First-principles data

bare Co(0001) surface, reaction Ru(tmm)(CO)3 → Ru(tmm)(CO)2* + CO* (Ru(tmm)(CO)3 = tricarbonyl(trimethylenemethane)ruthenium) at a full inhibitor layer of acetic acid (bound by AcOH → C2H3O2* + ½ H2; 6.8 per nm²), surface cell area 1.47 nm² by r2SCAN+rVV10 (remark: not checked against measurements; a structure isn't fully relaxed; a surface atom is drawn up, over an unknown barrier; from a constrained structure, not a true saddle; the inhibitors move aside, over an unknown barrier) → apparent barrier (transition state vs. separated reactants) 2.96 eV, activation barrier relative to the adsorbed state 3.30 eV, shift of the transition-state energy by the inhibitor, inhibited less uninhibited surface, each at its best site 5.64 eV
non-crystalline HfO2 with 6.7 surface OH groups per square nanometer, reaction O-H* + butanal → O-(butanal·H)*, at a gas pressure of 10 Pa, in a 1.19 nm² simulation cell by transition-state theory on r2SCAN+rVV10 (remark: this method missed its lab check on sticking probabilities; one patch of a glass that a learned potential made; other bonds change too; with estimated vibrations) → log10 of the attempt frequency for reaction from the adsorbed state in s⁻¹ at 250 °C 10.6, log10[k(250 °C)/s⁻¹] for the adsorbed precursor state reacting 5.3
formation of [ZnCl]⁻ together with rearranged [SiH3O]⁺ by electron impact on ZnCl(OSiH3)(g) by B2GP-PLYP-D3(BJ)//ωB97X-D3(BJ) (remark: not checked against measurements) → thermochemical threshold at 0 K 8.45 eV
Ru(0001) slab with an ordered (2×2) overlayer of O adatoms in threefold hcp positions (¼ monolayer), Cl atom (bonded to 3 Ru of the surface) of the adsorbed product of the step MoO2Cl2 → MoO2Cl* + Cl*, coverage = 0.99/nm2 by r2SCAN on r2SCAN+rVV10 geometries (remark: the product may have lower forms) → ground-state q_Bader(Cl) -0.39 e, q_Bader(Cl) with the core hole (hole charge included) 0.02 e, increase in the adsorbate's Bader electron population with the core hole (an overestimate of the charge transfer) 0.65
MFM capacitor at V = 0 (film: Pca21 Hf0.5Zr0.5O2 (001), both electrodes: W (110)), 8 cation planes thick, ordered alloy, bcc W strained to fit the film, abrupt single-domain model, polarization counted from cubic fluorite, with 1/6 O added for each outermost cation at its top interface, polarized away from the top interface, planes counted from the interface that the polarization points away from by r2SCAN+rVV10 (remark: not checked against measurements) → mean QTAIM charge of the cations in cation plane 1 2.50 e, mean QTAIM charge of the cations in cation plane 2 2.67 e, mean QTAIM charge of the cations in cation plane 3 2.67 e, mean QTAIM charge of the cations in cation plane 4 2.67 e, mean QTAIM charge of the cations in cation plane 5 2.67 e, mean QTAIM charge of the cations in cation plane 6 2.67 e
otherwise H-passivated 4H-SiC(0001) surface with bilayer-high steps, reaction Br* + H* → HBr(g) (recombinative desorption) at an atom of a step's edge and a top atom bonded to it (C-Br and Si-H), 2.62 nm² supercell by rev-vdW-DF2//r2SCAN+rVV10 (remark: not checked against measurements) → reaction energy to the separated products 1.88 eV
monocation [Co(C3H3O4)(H2O)5]⁺ in water solution, octahedral, quartet, ligand bound by 1 carboxyl O, protonated at carboxyl O; ligand, in any protonation state: malonate by B3LYP-D4/C-PCM with no outer waters → highest harmonic vibrational frequency 3828 cm^-1
conversion of the ring species cyclo[C(CHCH3)CHCHCHCH]* to cyclo[C(CCH3)CHCHCHCH]* with release of H* onto Al/Ni-terminated NiAl(110) by r2SCAN+rVV10//rev-vdW-DF2 (remark: the same calculation in rev-vdW-DF2 missed its lab check) → Ea from the adsorbed reactant 1.10 eV, saddle-point energy with respect to the gaseous reactant -0.51 eV
Si(001)-(2×1):H surface (termination intact outside the sites involved), band of the bend of GeH bonded to Ge and two Si (4 modes per cell) at the reacting site after the step Cl* + H* → HCl(g) (with one atom from each of two neighbouring top atoms that aren't dimerised (GeH-Cl and GeH-H); each site atom also has an outer H), 2.4 nm² surface cell by rev-vdW-DF2 (remark: the product may have lower forms) → intensity-weighted mean harmonic frequency 541 cm^-1
V_O near the SiO2/4H-SiC interface, polar (0001) and (000-1) faces, 3.1 Å into the amorphous SiO2 from interface 1, the Si face, (0001), of 4H-SiC against SiO2, total charge 0, reaction: Si-Si + H2O → Si-OH + H-Si by RPBE (remark: one path at one site in one model; not checked against measurements) → ΔEIS vs. neutral site + H2O(g) 0.49 eV, ΔEFS vs. neutral site + H2O(g) -0.10 eV
Nb3SnS6 (P6_322, hexagonal), geometry optimized at the r²SCAN level by r2SCAN with spin–orbit coupling → mean Fermi velocity vF 3.82 ×10⁵ m/s
thermal ALD of iridium on the Ir(211) surface by sequential exposure to dicarbonyl(cyclopentadienyl)iridium(I) and NH3, doses: 10 Pa for 2 s then 100 Pa for 10 s, with 5 s purges by a mean-field microkinetic model on RPBE//rev-vdW-DF2 (worse than guessing on published processes) (remark: this model missed its lab check; every site acts as a step edge in the model; the precursor already loosens a ligand as it lands; the model has no sink for the precursor's carbon, so any that stays limits growth; self-limited growth) → net Ir growth per cycle at 300 °C 12 atoms/nm², net Ir growth per cycle at 400 °C 10 atoms/nm²